DFT results

harmonic transition-state theory on RPBE//rev-vdW-DF2 run on elementary step *WO2Cl2 + *AlH3 → *AlH3Cl + *WO2Cl on the W(110) surface (remark: a pose with a barely broken bond is lower) finished: log10 of the forward rate coefficient in s⁻¹ per surface site at 200 °C, for unit coverages of the reactants = -0.1, log10 of the forward rate coefficient in s⁻¹ per surface site at 300 °C, for unit coverages of the reactants = 2.1, log10 of the forward rate coefficient in s⁻¹ per surface site at 400 °C, for unit coverages of the reactants = 3.6
harmonic transition-state theory on rev-vdW-DF2 run on cyclo[C(C(CH2)(CH3))CHCHC(CH3)(O)CHCH]* + O* → cyclo[C(C(CH)(CH3))CHCHC(CH3)(O)CHCH]* + OH* on Ru(10-11) (remark: this method missed its lab check on barriers) finished: log10 of the forward rate coefficient in s⁻¹ per surface site at 200 °C, for unit coverages of the reactants = -1.9, log10 of the forward rate coefficient in s⁻¹ per surface site at 300 °C, for unit coverages of the reactants = 0.8, log10 of the forward rate coefficient in s⁻¹ per surface site at 400 °C, for unit coverages of the reactants = 2.7, 300 °C reverse rate constant per site at unit coverages, log10(k/s⁻¹) = 4.2
harmonic transition-state theory on optB88-vdW//rev-vdW-DF2 run on elementary step C2H4* + O* → CH2CH* + OH* on Rh(111) (remark: the same calculation in rev-vdW-DF2 missed its lab check on barriers) finished: log10 of the forward rate coefficient in s⁻¹ per surface site at 200 °C, for unit coverages of the reactants = -1.8, log10 of the forward rate coefficient in s⁻¹ per surface site at 300 °C, for unit coverages of the reactants = 0.7, log10 of the forward rate coefficient in s⁻¹ per surface site at 400 °C, for unit coverages of the reactants = 2.5, 300 °C reverse rate constant per site at unit coverages, log10(k/s⁻¹) = 3.4
harmonic transition-state theory on RPBE//rev-vdW-DF2 run on reaction Mo(acac)3* + H* → Mo(acac)2* + Hacac* on Mo(110), Hacac: acetylacetone (enol), acac: acetylacetonate (remark: the saddle is only one stage's, and another may be higher; a much lower path may exist; DFT didn't follow the whole path) finished: log10 of the forward rate coefficient in s⁻¹ per surface site at 200 °C, for unit coverages of the reactants = -7.6, log10 of the forward rate coefficient in s⁻¹ per surface site at 300 °C, for unit coverages of the reactants = -3.7, log10 of the forward rate coefficient in s⁻¹ per surface site at 400 °C, for unit coverages of the reactants = -1.0, 300 °C reverse rate constant per site at unit coverages, log10(k/s⁻¹) = 3.8